Calculated properties

pristine Cu(111), ordered monolayer of the carboxylic acid C5H10O2 (R-COOH → RCOO* + ½ H2, R = butyl), surface density 4.55 molecules per nm², 1 in each cell | r2SCAN+rVV10 on rev-vdW-DF2 geometries (remark: this kind of calculation missed its lab check; such changes were mostly too negative) | change in work function on coating -1.15 eV
pristine (001) facet of monoclinic-phase HfO2, ordered monolayer of the alcohol C18H38O (R-OH → RO* + H*, R = octadecyl, H* on a surface anion), surface density 3.79 molecules per nm², 1 in each cell | r2SCAN+rVV10 on rev-vdW-DF2 geometries (remark: this kind of calculation missed its lab check; such changes were mostly too negative) | change in work function on coating (the step in the vacuum level, with no band bending) -1.34 eV
bare α-Al2O3(0001), ordered monolayer of the alcohol C12H26O (R-OH → RO* + H*, R = dodecyl, H* on a surface anion), 2.56 molecules per nm², 1 per cell | r2SCAN+rVV10 on rev-vdW-DF2 geometries (remark: this kind of calculation missed its lab check; such changes were mostly too negative) | change in work function on coating (the step in the vacuum level, with no band bending) 0.90 eV
bare TiN(100), ordered monolayer of the alkyne C6H10 (R-C≡CH → RCC* + ½ H2, R = butyl), 4.48 molecules per nm², 2 per cell | optB88-vdW on rev-vdW-DF2 geometries (remark: this kind of calculation missed its lab check; such changes were mostly too negative; noisy by about 0.05 eV) | change in work function on coating 0.90 eV
pristine Ag(111), ordered monolayer of the thiol C2H6S (R-SH → RS* + ½ H2, R = ethyl), surface density 5.56 molecules per nm², 2 in each cell | r2SCAN+rVV10 on rev-vdW-DF2 geometries (remark: this kind of calculation missed its lab check; without the metal adatoms that real thiolates bind; such changes were mostly too negative) | change in work function on coating -0.50 eV
pristine Mo(110), ordered monolayer of the phosphonic acid C18H39O3P (R-PO(OH)2 → RPO3* + H2, R = octadecyl), surface density 4.09 molecules per nm², 2 in each cell | r2SCAN+rVV10 on rev-vdW-DF2 geometries (remark: this kind of calculation missed its lab check; such changes were mostly too negative) | change in work function on coating -1.54 eV
pristine (001) facet of monoclinic-phase WO3, ordered monolayer of the carboxylic acid C11H5F17O2 (R-COOH → RCOO* + H*, R = 1H,1H,2H,2H-perfluorodecyl, H* on a surface anion), surface density 1.84 molecules per nm², 1 in each cell | rev-vdW-DF2 (remark: this kind of calculation missed its lab check; such changes were mostly too negative; protons moved, so the layer isn't quite the equation's product) | change in work function on coating (the step in the vacuum level, with no band bending) -1.02 eV
bare (101)-oriented anatase TiO2 substrate, ordered monolayer of the thiol C18H38S (R-SH → RS* + H*, R = octadecyl, H* on a surface anion), surface density 2.58 molecules per nm², 1 in each cell | optB88-vdW on rev-vdW-DF2 geometries (remark: this kind of calculation missed its lab check; such changes were mostly too negative; protons moved, so the layer isn't quite the equation's product) | change in work function on coating (the step in the vacuum level, with no band bending) -1.31 eV
pristine W(110), ordered monolayer of the alkyne C6H10 (R-C≡CH → RCC* + ½ H2, R = butyl), surface density 4.04 molecules per nm², 2 in each cell | rev-vdW-DF2 (remark: this kind of calculation missed its lab check; such changes were mostly too negative) | change in work function on coating -1.05 eV
Si(111), with one H on each top Si atom, ordered monolayer of the alkyne C6H10 (Si-H* + R-C≡CH → Si-CH=CHR*, R = butyl), 5.21 molecules per nm², 2 per cell | r2SCAN+rVV10 on rev-vdW-DF2 geometries (remark: this kind of calculation missed its lab check; such changes were mostly too negative) | change in work function on coating (the step in the vacuum level, with no band bending) -1.16 eV
bare Co(0001), ordered monolayer of the amine C6H7N (R-NH2 → RNH2*, R = phenyl), 4.76 molecules per nm², 2 per cell | optB88-vdW on rev-vdW-DF2 geometries (remark: this kind of calculation missed its lab check; such changes were mostly too negative; noisy by about 0.05 eV) | change in work function on coating -2.29 eV
pristine Ru(0001), ordered monolayer of the phosphonic acid C10H6F17O3P (R-PO(OH)2 → RPO3* + H2, R = 1H,1H,2H,2H-perfluorodecyl), surface density 3.17 molecules per nm², 2 in each cell | r2SCAN+rVV10 on rev-vdW-DF2 geometries (remark: this kind of calculation missed its lab check; such changes were mostly too negative) | change in work function on coating 0.90 eV